Computed values

[PET-OMAD-S (machine-learned potential)] Sc5CN4 (space group I4/m): wavenumber of the lowest-lying optical phonon at the Brillouin zone centre (negative if imaginary) = 245.1 cm^-1
[r²SCAN] NbCo3 (space group R-3m): wavenumber of the lowest-lying optical phonon at the Brillouin zone centre (negative if imaginary) = 133.2 cm^-1
[PET-OMat-S (machine-learned potential)] Ti₂VSi₂Ge (space group Cmmm): wavenumber of the lowest-lying optical phonon at the Brillouin zone centre (negative if imaginary) = -34.05 cm^-1
[EAM (force field)] PtPdNi₂ (space group R3̄m): wavenumber of the lowest-lying optical phonon at the Brillouin zone centre (negative if imaginary) = 59.00 cm^-1
[GGA-PBEsol] TiCo₃Al₂ (space group P4/mmm): wavenumber of the lowest-lying optical phonon at the Brillouin zone centre (negative if imaginary) = 149.9 cm^-1
[SevenNet-l3i5+D3(BJ) (machine-learned potential)] MgBeSe₂ (space group I4̄2d): wavenumber of the lowest-lying optical phonon at the Brillouin zone centre (negative if imaginary) = 89.55 cm^-1
[GGA-PBEsol] Y₃RhPd₂Sn₃ (space group P6̄2m): wavenumber of the lowest-lying optical phonon at the Brillouin zone centre (negative if imaginary) = 99.11 cm^-1
[PET-OMAD-S (machine-learned potential)] Ba2SnTe3 (space group C2/c): wavenumber of the lowest-lying optical phonon at the Brillouin zone centre (negative if imaginary) = 29.38 cm^-1
[GGA-PBEsol] ScHfRuCo (space group F4̄3m): wavenumber of the lowest-lying optical phonon at the Brillouin zone centre (negative if imaginary) = 161.2 cm^-1
[PET-MAD-S 1.6 (machine-learned potential)] BaRuPF (space group P4/nmm): wavenumber of the lowest-lying optical phonon at the Brillouin zone centre (negative if imaginary) = 65.63 cm^-1
[PET-OMAD-S+D3(BJ) (machine-learned potential)] RhAsTe (space group Pca2₁): wavenumber of the lowest-lying optical phonon at the Brillouin zone centre (negative if imaginary) = 94.22 cm^-1
[GGA-PBEsol] CaGaAl₂ (space group Pnma): wavenumber of the lowest-lying optical phonon at the Brillouin zone centre (negative if imaginary) = 66.76 cm^-1
[GGA-PBEsol] PtZnIn (space group F-43m): wavenumber of the lowest-lying optical phonon at the Brillouin zone centre (negative if imaginary) = 137.0 cm^-1
[SevenNet-0+D3(BJ) (machine-learned potential)] LaTlI (space group P3̄m1): wavenumber of the lowest-lying optical phonon at the Brillouin zone centre (negative if imaginary) = 42.91 cm^-1
[PET-OMat-S (machine-learned potential)] Pd₆Ge₂Sb (space group P6̄2m): wavenumber of the lowest-lying optical phonon at the Brillouin zone centre (negative if imaginary) = 38.05 cm^-1
[SevenNet-0 (machine-learned potential)] Zr₂N₂O (space group I4/mmm): wavenumber of the lowest-lying optical phonon at the Brillouin zone centre (negative if imaginary) = 137.9 cm^-1